LaFeSi2 (Cmcm), (001) surface, 8.0 Å film; r2SCAN; mean density of states in a window of roughly ±0.2 eV centred on E_F 0.569 states/eV per atom; degree of spin polarisation around E_F -15.75 %; largest single-site spin moment (m_max) 2.172 μB
intermetallic Mg6Ga5Al (No. 71), (001) surface plane, 12.8 Å film; r2SCAN+D3(BJ)+SOC; mean density of states in a window of roughly ±0.2 eV centred on E_F 0.351 states/eV per atom
PtBiSb (P213), (001) surface, 13.2 Å film; LDA; mean density of states in a window of roughly ±0.2 eV centred on E_F 0.359 states/eV per atom
intermetallic FeCo7 (No. 187), (11-20) surface plane, 6.1 Å film; r2SCAN (remark: doubtful: the cells may differ in a second way, such as a distortion that only some of them made, so their differences needn't come from the stated change); mean density of states in a window of roughly ±0.2 eV centred on E_F 0.724 states/eV per atom